First-principles data

Crystal & Symmetry & Case & Theory & Remark & Result \\
\hline
mercury(II) hexafluorosilicate & R$\bar{3}$ & - & DFT (PBEsol) & - & elastic constant C33 58.19 GPa; elastic constant C44 22.05 GPa; Poisson's ratio (Hill average) 0.268; longitudinal speed of sound in a polycrystal 2.796 km/s; transverse speed of sound in a polycrystal 1.574 km/s; elastic Debye temperature 222.8 K \\
NaRhTe$_2$ & R$\bar{3}$m & - & DFT-LDA & - & lowest optical phonon at the zone centre (negative if imaginary) 96.34 cm⁻¹ \\
FrLi$_3$S$_2$ & P$\bar{3}$m1 & - & DFT (PBEsol) & - & electron effective mass 0.38 m_e \\
BaPbTe$_2$ & R$\bar{3}$m & - & DFT-LDA & - & bulk modulus 41 GPa \\
indium monotelluride & R3m & -4.5% biaxial strain in the (0001) plane & r2SCAN+D3(BJ) & - & strain normal to the (0001) plane 3.178 % \\
Zr$_3$Ti$_6$CN$_2$ & C2/m & - & HSE06 hybrid DFT & - & volume 15 Å³/atom \\
C15 MgZn2 & Fd-3m & - & optB86b-vdW & - & density of states within about 0.2 eV of the Fermi level 0.241 states/eV per atom \\
Cu$_2$CoSiSe$_2$Te$_2$ & C2 & - & DFT (PBEsol) & not the ground state & volume 22 Å³/atom \\
PtNiAl2 & I-4m2 & - & DFT (PBEsol) & - & resistivity times mean free path, ρλ (mean over directions) 13.47 10⁻¹⁶ Ω m²; resistivity times mean free path, ρλ (in the basal plane) 11.53 10⁻¹⁶ Ω m²; resistivity times mean free path, ρλ (along c) 20.33 10⁻¹⁶ Ω m²; Poisson's ratio (Hill average) 0.370 \\
LaAu2AgGa2 & P-3m1 & - & DFT (PBEsol) & - & lowest optical phonon at the zone centre (negative if imaginary) 50.43 cm⁻¹; resistivity from phonons at 300 K (in the basal plane) 29.48 μΩ cm; resistivity from phonons at 300 K (along c) 101.6 μΩ cm; electron-phonon coupling constant λ 0.911; electrons' mean free path at 300 K 3.964 nm \\
Fe$_3$Ga & Immm & +2% uniaxial strain along [010], other dimensions held & TM & - & magnetic moment 1.8 μB/atom \\
Pd$_2$Tl$_3$ & P$\bar{3}$m1 & - & MACE-MPA-0 (machine-learned potential) & - & formation energy -0.1 eV/atom \\
SrCoO$_6$Br & P312 & -0.5% uniaxial strain along [0001] & DFT (PBEsol) & - & energy relative to the unstrained cell 0.122 meV/atom; uniaxial stress, positive in tension -0.625 GPa \\
Sr$_4$Se$_2$BrCl$_3$ & Cm & - & DFT (PBEsol) & - & static dielectric constant 8 \\
VRe$_2$ & I4/mmm & - & DFT (PBEsol) & - & lowest optical phonon at the zone centre (negative if imaginary) 150.0 cm⁻¹ \\
ZrWIr$_6$ & P$\bar{6}$m2 & - & DFT (PBEsol) & - & resistivity at 300 K 11 μΩ cm \\